Calculated properties

We ran r2SCAN meta-GGA on FeCuIO6 in Pc and found that its EFG V_zz (Cu) is 19.0 ×10²¹ V/m², its Cu-site field-gradient asymmetry parameter is 0.85, its unsigned quadrupole coupling constant (QCC) of Cu is 101 MHz, its highest ν_NQR(Cu) is 56.4 MHz, its EFG V_zz (Fe) is 2.21 ×10²¹ V/m² and its Fe-site field-gradient asymmetry parameter is 0.35.
We ran r2SCAN meta-GGA on Sn4ZnNi3La2 in P-4m2 and found that its EFG V_zz (La) is 5.08 ×10²¹ V/m², its La-site field-gradient asymmetry parameter is 0.58, its unsigned quadrupole coupling constant (QCC) of La is 25.3 MHz, its highest ν_NQR(La) is 5.23 MHz, its EFG V_zz (Zn) is -2.50 ×10²¹ V/m² and its Zn-site field-gradient asymmetry parameter is 0.00.
We ran r2SCAN meta-GGA on MgPt3O6 in Cmmm and found that its EFG V_zz (Mg) is 1.95 ×10²¹ V/m², its Mg-site field-gradient asymmetry parameter is 0.36, its unsigned quadrupole coupling constant (QCC) of Mg is 9.40 MHz and its highest ν_NQR(Mg) is 2.75 MHz.
When GaInAu2Te4 in I-4 is calculated with r2SCAN+rVV10, the EFG V_zz (In) is -1.21 ×10²¹ V/m², the In-site field-gradient asymmetry parameter is 0.00, the unsigned quadrupole coupling constant (QCC) of In is 22.5 MHz, the highest ν_NQR(In) is 3.76 MHz, the EFG V_zz (Ga) is 0.03 ×10²¹ V/m² and the EFG V_zz (Te) is -17.6 ×10²¹ V/m².